Computed values

cubic Pt7Cu in Fm-3m, No. 225, +2% (001) biaxial strain; r2SCAN; calculated electronic band gap: 0.00 eV
orthorhombic Lu2Cu2SrPbS6 in Amm2, No. 38, with the lattice vectors of Lu2Cu2SrPbSe6; HISS; calculated electronic band gap: 2.89 eV
monoclinic Ti2Rh2ZnCu in C2/m, No. 12; PBEsol; calculated electronic band gap: 0.00 eV
monoclinic Co3RuNi4Si4 in Cc, No. 9; HSE06; calculated electronic band gap: 0.00 eV
tetragonal Cr5B3 in I4/mcm, No. 140, P = 3 GPa; HSE06; calculated electronic band gap: 0.00 eV; vs experimental value: Cr5B3 (I4/mcm) at ambient pressure: band gap = 0 eV (metallic, no gap)
rocksaline MgWN2; DSH+SOC; calculated electronic band gap: 1.67 eV
orthorhombic Pt4Al5Ge in Cmmm, No. 65, with the lattice vectors of Ru4Al5Ge; r2SCAN; calculated electronic band gap: 0.00 eV
rhombohedral CdAl4Sb4Se in R3m, No. 160; TASK; calculated electronic band gap: 1.95 eV
RaNiCl6 in R-3m, on the lattice of RaPdCl6; BEEF-vdW; calculated electronic band gap: 0.26 eV
orthorhombic Hf5ZrZn2O2 in Amm2, No. 38; OFR2; calculated electronic band gap: 0.00 eV
orthorhombic ZnPbP2 in Aem2, No. 39; HSE06; calculated electronic band gap: 0.35 eV
trigonal Sn6GeSi5 in P3m1, No. 156, +1.5% (11-20) biaxial strain; r2SCAN; calculated electronic band gap: 0.00 eV